First-principles data

| Compound | Symmetry | Method | Result |
|---|---|---|---|
| GaZr2NbO8 | I-42m | r2SCAN, of the electrons alone, at long wavelengths | optical birefringence 0.068; real part of the refractive index 2.323 |
| MgWO4 | C2/m | r2SCAN meta-GGA | shear elastic modulus 28 GPa; Young's modulus E 76 GPa |
| Ga2AlN3 | Cmc21 | r2SCAN meta-GGA | formation enthalpy -1.0 eV atom⁻¹ |
| CuPd3O4 | P2/m | r2SCAN+U | bulk modulus B 168 GPa |